We ran harmonic transition-state theory on optB88-vdW//rev-vdW-DF2 on the reaction CH2NH2* → CHNH2* + H* on Ru(10-15) (remark: the same calculation in rev-vdW-DF2 missed its lab check on barriers) and found that its log10(k1/s⁻¹), forward step, T = 200 °C is 6.5, its log10(k1/s⁻¹), forward step, T = 300 °C is 7.6, its log10(k1/s⁻¹), forward step, T = 400 °C is 8.4 and its log10 of the reverse rate constant in s⁻¹ at 300 °C, per site at unit coverages is 7.1.
When *SiCl₃ → *SiCl₂ + *Cl over Mo(110) is calculated with harmonic transition-state theory on r2SCAN+rVV10//rev-vdW-DF2 (remark: the same calculation in rev-vdW-DF2 missed its lab check on barriers; the saddle is mainly another motion than the bond's breaking), the log10(k1/s⁻¹), forward step, T = 200 °C is 12.2, the log10(k1/s⁻¹), forward step, T = 300 °C is 12.2, the log10(k1/s⁻¹), forward step, T = 400 °C is 12.2 and the log10 of the reverse rate constant in s⁻¹ at 300 °C, per site at unit coverages is 3.6.
We ran harmonic transition-state theory on RPBE//rev-vdW-DF2 on *CH₃CHOH → *CH₃CHO + *H over Cu(111) and found that its log10(k1/s⁻¹), forward step, T = 200 °C is 12.6, its log10(k1/s⁻¹), forward step, T = 300 °C is 13.0, its log10(k1/s⁻¹), forward step, T = 400 °C is 13.1 and its log10 of the reverse rate constant in s⁻¹ at 300 °C, per site at unit coverages is 5.6.
We ran harmonic transition-state theory on RPBE//rev-vdW-DF2 on *SiH₂F → *SiHF + *H over Ir(111) (remark: the saddle is mainly another motion than the bond's breaking) and found that its log10(k1/s⁻¹), forward step, T = 200 °C is 12.1, its log10(k1/s⁻¹), forward step, T = 300 °C is 12.1, its log10(k1/s⁻¹), forward step, T = 400 °C is 12.1 and its log10 of the reverse rate constant in s⁻¹ at 300 °C, per site at unit coverages is 3.5.
We ran harmonic transition-state theory on RPBE//rev-vdW-DF2 on Ti(NH)Cl₄* → Ti(HCl)NCl₃* on N/Ti-terminated TiN(100) (remark: no saddle was found on the path) and found that its log10(k1/s⁻¹), forward step, T = 200 °C is 0.4, its log10(k1/s⁻¹), forward step, T = 300 °C is 2.8 and its log10(k1/s⁻¹), forward step, T = 400 °C is 4.6.
When the reaction Ru(CH3C(O)CC(CH3)O)(acac)(CO)2* → Ru(acac)(CO)2* + CH3C(O)CC(CH3)O* on Al-terminated RuAl(100) (acac: acetylacetonate) is calculated with harmonic transition-state theory on r2SCAN+rVV10//rev-vdW-DF2 (remark: the same calculation in rev-vdW-DF2 missed its lab check on barriers; a bond is so stretched that an adsorbate may be little more than its pieces; the barrier may be too low, as DFT didn't follow the whole path), the log10(k1/s⁻¹), forward step, T = 200 °C is 5.6, the log10(k1/s⁻¹), forward step, T = 300 °C is 7.0 and the log10(k1/s⁻¹), forward step, T = 400 °C is 7.9.
We ran harmonic transition-state theory on rev-vdW-DF2 on Ta(NH)F₂* dissociation to TaNF₂* + H* over ε-TaN(101̄1) with N termination (remark: this method missed its lab check on barriers) and found that its log10(k1/s⁻¹), forward step, T = 200 °C is 5.7, its log10(k1/s⁻¹), forward step, T = 300 °C is 7.0, its log10(k1/s⁻¹), forward step, T = 400 °C is 7.9 and its log10 of the reverse rate constant in s⁻¹ at 300 °C, per site at unit coverages is -1.1.
We ran harmonic transition-state theory on r2SCAN+rVV10//rev-vdW-DF2 on the elementary step O₂* → 2 O* on the Si termination of tetragonal MoSi₂(112) at a precoverage of 12.1 O nm⁻² (surface cell area 1.24 nm²) (remark: the same calculation in rev-vdW-DF2 missed its lab check on clean surfaces' barriers; the surface itself rearranges; it may split as it lands; the layer has a lower arrangement that the search missed; the layer rearranges into a higher form than its reference, and a lower one may exist; may include a further rebuilding of the surface; the path may rise further; only an estimate, as no saddle converged) and found that its log10(k1/s⁻¹), forward step, T = 200 °C is 5.3, its log10(k1/s⁻¹), forward step, T = 300 °C is 6.7 and its log10(k1/s⁻¹), forward step, T = 400 °C is 7.7.